DFT results

Compound  System  Theory  Remark  ΔE_ads (negative means binding) [eV]
Co(CO)3(NO) adsorbed on the fluorinated m-HfO2(-111) surface with a surface F density of 18.3 nm⁻²  undissociated, 0.76 molecules/nm²  HSE06-D3//r²SCAN+rVV10  not checked against measurements; the surface is metastable, as it has a lower form  -0.61